Simulation summary

Calculations on HfCl4 adsorbed on a full inhibitor layer of acetic acid (bound by AcOH + OH* → C2H3O2* + H2O; 3.4 per nm²), less one molecule per cell, on OH-terminated amorphous SiO2 (4.1 OH nm⁻²) (at a gas pressure of 10 Pa, in a 1.45 nm² simulation cell) with transition-state theory on optB88-vdW//r²SCAN+rVV10 (remark: not checked against measurements; one patch of a glass that a learned potential made; the slab has a lower form; with estimated vibrations) yield a log10(θ) at adsorption-desorption equilibrium for the intact molecule, 250 °C, reactions ignored of -1.6.

Calculations on an In atom (bonded to 6 O; 3.86 Å from the defect) at an O vacancy (charge 0; the missing O was bonded to 1 In, 1 Ga and 2 Zn; nearest metals Ga at 1.5 Å, Zn at 1.8 Å, In at 2.3 Å, Zn at 2.6 Å and Ga at 3.4 Å) in a-InGaZnO4 (cooling rate 270 K/ps) with r2SCAN (remark: such values missed their lab check, which had only other elements; a learned potential made the glass; the structure isn't a minimum in HSE06; includes a lasting rearrangement of the glass) yield a ¹¹⁵In NMR quadrupolar coupling parameter C_Q of 140 MHz and an asymmetry parameter of the nuclear quadrupole interaction of 0.48.